DFT results

Task: estimate the HSE06 result for rocksalt barium polonide.
Answer: E_f -1.83 eV per atom

Q: What does r2SCAN give for BaNi3Zn2 (P6/mmm)?
A: The E_f is -0.10 eV per atom.